Calculated properties

Crystal; System; Method; Remark; E_B(O 1s) (adsorbate-free surface E_vac = 0, calibrated to one experimental line) [eV]; ΔE_B(O 1s) relative to the substrate line [eV]
hydroxylated α-cristobalite SiO2(101) (single silanols, 4.9 OH/nm²); "surface O atom (bonded to Si, and to Ga of the adsorbate; 0.3 Å below the adsorbate-free surface's top heavy atom) beside the adsorbed product of the step O-GaEt2* → O-GaHEt* + CH2=CH2 (earlier: GaEt3 binds at O-H and loses Et as C2H6), adsorbed at a surface density of 0.61 × 10¹⁴ per cm²"; PBEsol ΔSCF on r²SCAN+rVV10 geometries; "its lab check passed, but had no case like this; the product may have lower forms"; 536.44; -1.50